1. bilayer of GaSe-type GaInS2 (S-Ga-In-S from the bottom) on PtSe2 in AbC BaaB stacking, atomic planes listed from the bottom, A/B/C for anions, layers strained to share one in-plane unit cell: rev-vdW-DF2 with spin-orbit coupling (remark: not checked against measurements) calculated electronic band gap 1.12 eV
2. polar Pca2₁ HfO2 containing Sc on 6.25% of cation sites together with compensating O-site vacancies on 1.56% of O sites, (001) thin film, in-plane biaxial strain -2%, one Hf30Sc2O63 quasirandom supercell, homogeneous ferroelectric switching with the path passing through the tetragonal polymorph: HSE06 on r2SCAN+rVV10 geometries calculated electronic band gap (at the transition state) 5.70 eV
3. cation–anion codoped Pca2₁ Hf0.5Zr0.5O2 (Sc on 3.12% of cation sites, F on 1.56% of anion sites), zero stress, one Zr16Hf15ScO63F SQS supercell, best unconstrained minimum-energy path found for switching 32 f.u.: HSE06 on r2SCAN+rVV10 geometries calculated electronic band gap (at the transition state) 5.72 eV
4. bilayer of WSiGeN4 (N-Ge-N-W-N-Si-N from the bottom) on MoSi2N4 in AbBcBbA CbBaBbC stacking, atomic planes listed from the bottom, A/B/C for anions, layers strained to share one in-plane unit cell: r2SCAN+rVV10 (remark: not checked against measurements) calculated electronic band gap 1.69 eV
5. wurtzite GaN with Be on 8.33% of the cation sites and Ge on 8.33% of the cation sites, stress-free, one quasi-random Ga40Be4Ge4N48 cell: HSE06 on r2SCAN+rVV10 geometries (remark: this method missed its lab check) calculated electronic band gap (counting any defect levels) 3.05 eV
6. ferroelectric orthorhombic (Pca2_1) HfO2 with 3.12% uncompensated oxygen vacancies (per O site), (111) film, +2% biaxial, Hf32O62 cell, uniform switching via Pbcm (O across cation planes): HSE06 on r2SCAN+rVV10 geometries calculated electronic band gap (at the transition state) 2.47 eV
7. antipolar orthorhombic Pbca ZrO2 with a terbium cation fraction of 6.25% and a compensating oxygen-vacancy concentration of 1.56% of O sites, no applied stress, one SQS realization with cell contents Zr30Tb2O63: HSE06 on r2SCAN+rVV10 geometries (remark: not checked against measurements; 4f levels left out) calculated electronic band gap (counting any defect levels) 4.92 eV
8. wurtzite GaN co-doped with Sr (25% of cation sites) and Hf (25% of cation sites), zero stress, single Ga24Sr12Hf12N48 SQS, homogeneous polarization switching via the nonpolar h-BN-like phase: HSE06 on r2SCAN+rVV10 geometries calculated electronic band gap (at the transition state) 2.14 eV
9. wurtzite AlN with Mg on 25% of the cation sites and Hf on 25% of the cation sites, with the dopants filling whole columns along c, stress-free, Al24Mg12Hf12N48 cell: HSE06 on r2SCAN+rVV10 geometries (remark: this method missed its lab check) calculated electronic band gap (counting any defect levels) 3.92 eV
10. monoclinic Hf0.5Zr0.5O2 (P21/c) alloyed with Y and W at 6.25% and 3.12% of the metal sites, respectively, no applied stress, one SQS realization with cell contents Zr15Hf14Y2WO64: LDA (remark: not checked against measurements) calculated electronic band gap (counting any defect levels) 2.46 eV
11. polar orthorhombic (Pca21) Hf0.5Zr0.5O2 with Sc on 6.25% of the cation sites and P on 6.25% of the cation sites, stress-free, one quasi-random Hf14Zr14Sc2P2O64 cell: LDA (remark: not checked against measurements) calculated electronic band gap (counting any defect levels) 3.71 eV
12. polar orthorhombic (Pca21) Hf0.5Zr0.5O2 with Ga on 6.25% of the cation sites and P on 6.25% of the cation sites, no applied stress, one SQS realization with cell contents Hf14Zr14Ga2P2O64: HSE06 (remark: not checked against measurements) calculated electronic band gap (counting any defect levels) 5.45 eV
13. cation–anion codoped Pca2₁ HfO2 (Sc on 6.25% of cation sites, H on 3.12% of anion sites), stress-free, single Hf30Sc2O62H2 special quasirandom structure, collective polarization reversal through the Pbcm intermediate with oxygen crossing the cation planes: HSE06 on r2SCAN+rVV10 geometries calculated electronic band gap (at the transition state) 5.89 eV
14. a bilayer of SnSSe (Se-Sn-S from the bottom) on HfSe2 in AbC BcA stacking, sites lettered from the bottom, anions in capitals, strained to a common lattice: rev-vdW-DF2 with spin-orbit coupling (remark: not checked against measurements) calculated electronic band gap 0.18 eV
15. polar Pca2₁ HfO2 containing Er on 6.25% of cation sites together with compensating O-site vacancies on 1.56% of O sites, film orientation (001), biaxial strain 0%, one Hf30Er2O63 SQS, switching path: uniform, via Pbcm, oxygen through the cation planes: HSE06 on r2SCAN+rVV10 geometries (remark: 4f levels left out) calculated electronic band gap (at the transition state) 4.82 eV
16. polar Pca2₁ Hf0.25Zr0.75O2 containing Sc on 12.5% of cation sites together with compensating O-site vacancies on 3.12% of O sites, no applied stress, one SQS realization with cell contents Zr21Hf7Sc4O62: HSE06 on r2SCAN+rVV10 geometries (remark: not checked against measurements) calculated electronic band gap (counting any defect levels) 5.21 eV